[r²SCAN+rVV10] ZrF4 (β polymorph), (100) surface, ligand transfer F* + Hhfac → hfac* + HF, which hands hfac to a top Zr atom (originally bonded to 6 F), A = 1.54 nm² per surface cell: interatomic O-Zr distance in the activated complex (bond made by the reaction) = 2.24 Å, interatomic H-F distance in the activated complex (bond made by the reaction) = 1.31 Å, interatomic H-O distance in the activated complex (bond cleaved by the reaction) = 1.09 Å, interatomic F-Zr distance in the activated complex (bond cleaved by the reaction) = 2.10 Å, ω_imag at the TS, lower bound on its absolute value = 510 1/cm